DFT results

Formula & Symmetry & Theory & Result \\
\hline
HfNb2Te6 & C2/m & r²SCAN+rVV10 & unsigned on-site spin magnetic moment (Nb, w/ SOC) 0.44 μ_B \\
Ag2IrF8 & C2/m & r²SCAN+rVV10 & unsigned on-site spin magnetic moment (Ag, w/ SOC) 0.02 μ_B; unsigned on-site spin magnetic moment (Ir, w/ SOC) 0.67 μ_B; unsigned on-site spin magnetic moment (F, w/ SOC) 0.06 μ_B; total spin magnetization with SOC 1.53 μB per formula unit \\
RbReH2Cl8 & P-1 & r²SCAN+rVV10 & unsigned on-site spin magnetic moment (Re, w/ SOC) 1.17 μ_B; total spin magnetization with SOC 1.94 μB per formula unit \\
KTl2ReBr8 & P2/m & r²SCAN+rVV10 & unsigned on-site spin magnetic moment (Re, w/ SOC) 1.53 μ_B; total spin magnetization with SOC 1.95 μB per formula unit \\
ZnFeSnO4 & Imma & DFT (r2SCAN) & unsigned on-site spin magnetic moment (Fe, w/ SOC) 3.45 μ_B \\
BiNiTeO6 & P-31c & r²SCAN+U & unsigned on-site spin magnetic moment (Ni, w/ SOC) 1.37 μ_B; total spin magnetization with SOC 1.00 μB per formula unit \\
VWO4 & Cmmm & DFT (r2SCAN) & unsigned on-site spin magnetic moment (V, w/ SOC) 1.50 μ_B; total spin magnetization with SOC 2.17 μB per formula unit \\
CuAu-I-type platinum manganese & - & DFT (r2SCAN) & unsigned on-site spin magnetic moment (Mn, w/ SOC) 4.02 μ_B \\
CrNpSe4 & P2/m & r²SCAN+rVV10 & unsigned on-site spin magnetic moment (Cr, w/ SOC) 2.84 μ_B; unsigned on-site spin magnetic moment (Np, w/ SOC) 2.53 μ_B; unsigned on-site spin magnetic moment (Se, w/ SOC) 0.17 μ_B \\
NiSb2F12 & P-1 & r²SCAN+U+rVV10 & unsigned on-site spin magnetic moment (Ni, w/ SOC) 1.77 μ_B \\
CmOAt & P4/nmm & r²SCAN+rVV10 & size of the spin moment μS per curium atom with spin-orbit interaction included 6.18 μ_B \\
CoPt3 & Pm-3m & DFT (r2SCAN) & unsigned on-site spin magnetic moment (Co, w/ SOC) 2.28 μ_B; unsigned on-site spin magnetic moment (Pt, w/ SOC) 0.29 μ_B; total spin magnetization with SOC 3.03 μB per formula unit \\
PaOI2 & R3m & r²SCAN+rVV10 & unsigned on-site spin magnetic moment (Pa, w/ SOC) 0.59 μ_B; total spin magnetization with SOC 0.95 μB per formula unit \\
MnSnS4 & P2/m & r²SCAN+rVV10 & unsigned on-site spin magnetic moment (Mn, w/ SOC) 3.10 μ_B \\
U2O2Cl5 & Cmmm & DFT (r2SCAN) & unsigned on-site spin magnetic moment (U, w/ SOC) 1.15 μ_B; total spin magnetization with SOC 2.82 μB per formula unit \\
GdAtBr2 & C2/m & r²SCAN+rVV10 & unsigned on-site spin magnetic moment (Gd, w/ SOC) 6.95 μ_B \\
Ca2NiPtO6 & C2/m & r²SCAN+U & unsigned on-site spin magnetic moment (Ni, w/ SOC) 1.57 μ_B; unsigned on-site spin magnetic moment (Pt, w/ SOC) 0.35 μ_B; unsigned on-site spin magnetic moment (O, w/ SOC) 0.11 μ_B; total spin magnetization with SOC 0.49 μB per formula unit \\
CrTaSe4 & P2/m & r²SCAN+rVV10 & unsigned on-site spin magnetic moment (Cr, w/ SOC) 2.78 μ_B \\
HfVTe4 & P2/m & r²SCAN+rVV10 & unsigned on-site spin magnetic moment (V, w/ SOC) 1.81 μ_B; total spin magnetization with SOC 1.56 μB per formula unit \\
Ca2FeReO6 & P21/c & DFT (r2SCAN) & unsigned on-site spin magnetic moment (Fe, w/ SOC) 3.73 μ_B; unsigned on-site spin magnetic moment (Re, w/ SOC) 0.68 μ_B; total spin magnetization with SOC 3.05 μB per formula unit \\
TaSeS & R3m & r²SCAN+rVV10 & unsigned on-site spin magnetic moment (Ta, w/ SOC) 0.28 μ_B; total spin magnetization with SOC 0.63 μB per formula unit \\